DFT results

Hf₅MgN₆ (space group C2/m), temperature: 1600 | PET-MAD, by classical dynamics at 300 K | linear expansion coefficient α at 300 K from uMLIP molecular dynamics 8.6 ppm/K
(1 1 2)-oriented GaFe₇ surface (space group I4/mmm) | DFT (r2SCAN) | E_surf 2.3 J/m²
CuScSeS (space group C2/m) | hybrid DFT (HSE06) | theoretical minimum direct band gap 1.73 eV | theoretical Eg^SOC 1.58 eV
(3 1 0)-oriented Ti₆As₂O surface (space group C2/m) | DFT (r2SCAN) | F adsorption energy (r2SCAN) -2.835 eV
(1 0 0)-oriented Cd₂Hg surface (space group I4/mmm) | r2SCAN+rVV10 | workfunction 4.1 eV
ZrCuCsSe₃ (space group Cmcm) | DD-r2SCANH with spin-orbit coupling | theoretical bandgap energy 1.1 eV
HfSi₂O₆ (space group C2/c) | G0W0@r2SCAN | theoretical Eg,dir − Eg (G0W0, no excitonic effects) 0.04 eV
AuGeI5 (space group C2/c) | r2SCAN+rVV10 | formation energy from the elements -0.2 eV atom⁻¹
magnesium manganese silicate olivine | r2SCAN+U (on a learned potential's structures, which DFT didn't relax again where its forces were small, with any size correction from that potential's own relaxations) (remark: here with no correction for the supercell's size) | interstitial H migration barrier along the lowest-energy path 0.273 eV
Cd4TeSeS2 (space group I-42m) | G0W0 with spin-orbit coupling | theoretical bandgap energy 1.7 eV
WSc₆O₁₂ (space group R3̄) | a search for hops corrected in HSE06 (with a learned potential, which alone relaxed some or all structures) (remark: here with no correction for the supercell's size) | HSE06 migration barrier of interstitial Cu along the lowest-energy path 1.022 eV
ScNaP₂S₆ (space group Fdd2) | r2SCAN, averaged at 300 K, over all directions | mean hole effective mass mh* 4.04 m_0
WVCu₆Se₈ (space group F4̄3m) | r2SCAN+rVV10 | formation energy from the elements -0.4 eV atom⁻¹
calcium metaantimonate (CaSb₂O₆) (space group P4₂/mnm) | hybrid DFT (HSE06) | theoretical minimum direct band gap 2.74 eV
(1 1 0)-oriented D03 Mg₃La surface | DFT (r2SCAN) | H adsorption energy (r2SCAN) -0.80 eV | S adsorption energy (r2SCAN) -3.76 eV | r2SCAN adsorption energy of H relative to that of S 2.97 eV
Li₆ErB₃O₉ (space group P2₁/c) | DFT (r2SCAN) | formation energy from the elements -2.7 eV atom⁻¹
In₃Pt₄La₂ (space group Cmce) | DFT (r2SCAN) | shear modulus μ 31 GPa | Young's modulus 86 GPa
LaCuSb2 (space group P4/nmm) | DFT (r2SCAN) | total magnetic moment per atom 0.0 μ_B/atom
PrUTe6 (space group Amm2), (001) surface | r2SCAN+D4 | E_surf 0.1 J/m²
Ca10Pb3Bi3 (space group P-62m) | r2SCAN+rVV10 | volumetric mass density 5.25 g cm⁻³ | energy above the convex hull of competing phases 12 meV atom⁻¹ | crystal binding energy relative to isolated atoms 3.31 eV atom⁻¹ | density of states at the Fermi level 0.32 per eV per atom
calcium hexafluorosilicate (CaSiF₆) (space group R3̄) | DFT (r2SCAN) | total magnetic moment per atom 0.0 μ_B/atom
AgGaTe2 (space group I-42d), no spin | r2SCAN+rVV10 | formation energy from the elements -0.3 eV atom⁻¹; vs experiment: AgGaTe2 (I-42d): formation enthalpy = -140.2 kJ/mol
CuCoZr₂Ge₂ (space group Pmc2₁) | DFT (r2SCAN) | total magnetic moment per atom 0.0 μ_B/atom
In₄CdAs₄Se (space group R3m) | DFT (r2SCAN) | high-frequency dielectric constant ε∞ (r2SCAN) 12.31
beta-germanium diselenide (space group P2₁/c) | DD-r2SCANH with spin-orbit coupling | bandgap difference (lowest direct − fundamental, DD-r2SCANH) 0.00 eV
Ir32In15SiB32 (space group C2/m), (110) surface | DFT (r2SCAN) | E_surf 1.2 J/m²
(1 0 2)-oriented chalcopyrite GaSb₀.₅As₀.₅ surface | DFT (r2SCAN) (remark: on (102), C next to Ga, H to As) | r²SCAN co-adsorption energy of adjacent CH₄ fragments 0.79 eV
Bi2Ir2O7 (space group Fd-3m) | DFT (r2SCAN) | volumetric mass density 11.00 g cm⁻³ | energy above the convex hull of competing phases -10 meV atom⁻¹ | crystal binding energy relative to isolated atoms 4.60 eV atom⁻¹ | density of states at the Fermi level 0.37 per eV per atom
(1 1 0)-oriented GaMg₂CuS₄ surface (space group Pmn2₁) | DFT (r2SCAN) | E_surf 0.5 J/m²
(1 0 1)-oriented Pt₂ErSi surface (space group Pnma) | DFT (r2SCAN) | E_surf 1.5 J/m²
Tm₃P₂ (space group P3̄m1) | r2SCAN+rVV10 | formation energy from the elements -1.5 eV atom⁻¹
Ga₂Ca₃N₄ (space group C2/c) | DD-RSH-CAM with spin-orbit coupling | theoretical bandgap energy 3.5 eV